Calculated properties

* β-GaS in P6₃/mmc, Cd at the Ga position (Cd_Ga), substituted fraction x = 1/16: DFT (LDA) (remark: doubtful) total spin magnetic moment of the cell 0.284 μB, largest atomic spin magnetic moment 0.057 μB
* Ca2SnO4 in Pbam, W substituting for Sn, 1 in 4: optB86b-vdW total spin magnetic moment of the cell 0.000 μB, largest atomic spin magnetic moment 0.011 μB